{"compound": "orthorhombic barium metatitanate", "system": "Na on the Ti site, 1-in-8 replacement", "method": "r²SCAN", "lattice constant a [Å]": 4.026, "lattice constant b [Å]": 5.753, "lattice constant c [Å]": 5.785, "mean distance from the doped site to its 6 nearest neighbours [Å]": 2.242, "change in volume per atom [%]": 2.878}